{"formula": "CdPbBr6", "sg": "R-3", "xc": "hybrid DFT (HSE06)", "theoretical band gap [eV]": 1.16}
{"formula": "trigonal RuHf2", "sg": "#164", "xc": "SevenNet-l3i5 (machine-learned potential)", "remark": "without LO-TO splitting", "highest zone-center phonon [cm⁻¹]": 146}
{"formula": "Sc3NiZn2", "sg": "P4/mmm", "xc": "DFT (PBEsol)", "bulk modulus [GPa]": 93}
{"formula": "Ti4V4C3N", "sg": "I4mm", "xc": "DFT (PBEsol)", "formation energy [eV per atom]": -0.80}
{"formula": "tetragonal CuRu3V2", "sg": "#123", "xc": "r²SCAN+rVV10", "density of states within about 0.2 eV of the Fermi level [states/eV per atom]": 0.394}
{"formula": "monoclinic ScAlO3", "sg": "#11", "xc": "DFT (PBEsol)", "remark": "without LO-TO splitting", "highest zone-center phonon [cm⁻¹]": 843}
{"formula": "beta-LiAl", "sg": "Fd-3m", "case": "+2.25% biaxial strain in the (110) plane, other dimensions held", "xc": "HSE12", "theoretical band gap [eV]": 0.00, "observed": "unstrained LiAl (NaTl type, Fd-3m): band gap = 0 eV (metallic, no gap)"}
{"formula": "monoclinic CuW2Ta2", "sg": "#12", "xc": "DFT (r2SCAN)", "density [g/cm³]": 16.37, "mean distance to the nearest neighbour [Å]": 2.700, "lattice constant a [Å]": 13.47, "lattice constant b [Å]": 4.428, "lattice constant c [Å]": 2.711, "β of the conventional cell [°]": 95.78}
{"formula": "tetragonal Al2GaBN4", "sg": "#121", "case": "-3% (001) biaxial strain", "xc": "HSE06+BSE", "refractive index at 589 nm with excitons": 2.275}
{"formula": "rhombohedral magnesium nitride", "sg": "#167", "case": "P = 8 GPa", "xc": "PET-OMat-S (machine-learned potential)", "volume [Å³ per atom]": 11.5}
{"formula": "tetragonal vanadium digermanide", "sg": "#139", "case": "+1.8% shear deformation between [001] and [110]", "xc": "PET-MAD-S 1.6 (machine-learned potential)", "lowest optical phonon at the zone centre (negative if imaginary) [cm⁻¹]": 173.7}
{"formula": "rhombohedral Al4Pt2Rh", "sg": "#166", "xc": "DFT (PBEsol)", "remark": "without LO-TO splitting", "highest zone-center phonon [cm⁻¹]": 356}